Compound & Symmetry & Case & Theory & Remark & Result \\
\hline
RhCo & R-3m, No. 166 & (10-10) surface, 3.8 Å film & PBE & - & work function φ 4.71 eV \\
K2TaNbO6 & Fm-3m & neutral Ta vacancy, 40-atom cell, from the pure elements & PET-OMat-S+D3(BJ) (machine-learned potential) & - & ΔE_f 17.57 eV \\
CaMgSiCO6 & R3, No. 146 & - & PBEsol & doubtful: the cell and its end members may not have kept one structure & alloy formation enthalpy from the R-3 parent compounds CaMgC2O6 and CaMgSi2O6 130.4 meV per atom \\
Fe (iron) & - & slab model of the (111) surface, about 12 Å thick & PBEsol & - & a-axis length 3.947 Å; avg. NN distance r_NN 2.362 Å; separation of the outermost nuclei along the surface normal 11.02 Å \\
bcc indium & - & (110) surface, 16.2 Å film & PBE+D3 & - & density of states N(E) averaged over approximately E_F ± 0.2 eV 0.533 states/eV per atom \\
CuO (cupric oxide) & P4_2/mmc, No. 131 & (101) surface, 7.6 Å film & PBEsol & - & γ_surf 0.77 J/m^2 \\
In5AlP6 & Pm, No. 6 & - & HSE06@PBE & - & theoretical widest band gap in the vicinity of the Fermi level 1.450 eV; theoretical electronic gap between occupied and empty levels 1.450 eV \\
Ga2AlSb3 & Imm2, No. 44 & - & optB88-vdW & - & theoretical E_g (direct) 0.383 eV \\